Simulation summary

According to GGA-PBEsol, the (010) surface of CoPtSi2 in Pmc21 (5.9 Å film) has a vacuum work function of 4.8 eV.
According to GGA-PBE, the (001) surface of intermetallic Sc2Pt in #62 (8.3 Å film) has a vacuum work function of 3.1 eV.
According to GGA-PBEsol, the (100) surface of scandium indium nitride (Sc3In2N5) in #12 (18.4 Å film) has a vacuum work function of 5.1 eV.
According to LDA, the (010) surface of orthorhombic Cu2GeSe3 in #44 (17.8 Å film) has a vacuum work function of 5.1 eV.
According to GGA-PBE, the (100) surface of yttrium manganese silicide (YMnSi) in #129 (9.7 Å film) has a vacuum work function of 3.1 eV.
According to r²SCAN, the (11-20) surface of Ti4C3N in R-3m (7.6 Å film) has a vacuum work function of 3.9 eV.
According to r²SCAN, the (10-10) surface of intermetallic NbMo2 in #164 (11.6 Å film) has a vacuum work function of 4.0 eV.
At the LDA level, the (100) surface of manganese antimonide (Mn2Sb) in #129 (9.7 Å film) (remark: not the ground state) shows a vacuum work function of 4.3 eV.
According to rev-vdW-DF2, a sheet of 1T-CrTe2 in P-3m1 (3 layers) has a vacuum work function of 5.3 eV.
According to GGA-PBE, the (101) surface of Ni2B in I4/mcm (6.4 Å film) has a vacuum work function of 4.9 eV.
At the GGA-PBEsol level, the (11-20) surface of ZnAl3C3 in R3m (5.1 Å film) shows a vacuum work function of 4.2 eV.
At the r²SCAN level, the (010) surface of Ni2GeSi in #26 (11.2 Å film) shows a vacuum work function of 4.4 eV.
According to r2SCAN+D3(BJ)-ATM, the (110) surface of intermetallic MoRu in #221 (11.0 Å film) has a vacuum work function of 4.8 eV.
According to vdW-DF-cx, the (001) surface of hafnium vanadium oxide (HfVO4) in #4 (5.0 Å film) has a vacuum work function of 2.8 eV.
At the r²SCAN level, the (110) surface of B2 AuZn in Pm-3m (9.0 Å film) shows a vacuum work function of 4.7 eV.
At the GGA-PBE level, a (110) slab of In (about 15 Å thick, with Sb for the outermost In) shows a vacuum work function of 4.6 eV.